Computed values

With DFT (r2SCAN), we obtain for Ca2O2Cl3 (C2/m) (-1% uniaxial strain along [100]) a lattice constant a of 12.28 Å, a lattice constant b of 4.051 Å, a density of 2.395 g/cm³ and a mean distance to the nearest neighbour of 2.238 Å.

Calculations on Pb2H2O2ClBr (P3m1) with DFT-PBEsol yield a calculated smallest direct gap of 3.224 eV.

With DFT-PBEsol, we obtain for Zr5Ru (Cmmm) a density of states within about 0.2 eV of the Fermi level of 1.118 states/eV per atom, a shear modulus (Hill average) of 44.61 GPa, a Young's modulus (Hill average) of 118.2 GPa, a Poisson's ratio (Hill average) of 0.325, a longitudinal speed of sound in a polycrystal of 4.767 km/s and a transverse speed of sound in a polycrystal of 2.430 km/s.

With DFT-PBEsol, we obtain for Ti2ZrVGe2 (P-4m2) a density of states within about 0.2 eV of the Fermi level of 0.873 states/eV per atom.